Crystal  Case  Method  Remark  Shift of the valence band edge on doping (aligned at the host's cores) [eV]  Spectral weight kept by the valence band edge [%]  Share of the valence band edge on Os [%]  Shift of the conduction band edge on doping (aligned at the host's cores) [eV]  Spectral weight kept by the conduction band edge [%]  Share of the conduction band edge on Os [%]
2H-MoTe2 (P63/mmc) substitutionally doped with osmium to 5.4×10²⁰ cm⁻³ (4.17% of the molybdenum sites)  layered bulk, q = 0 dopants in a periodic supercell, cell fixed at the host r2SCAN+rVV10 lattice, dopant site mm2, spin-orbit coupling not included  LAK on r2SCAN+rVV10 geometries  not checked against measurements  -0.054  91  2.7  0.002  76  4.6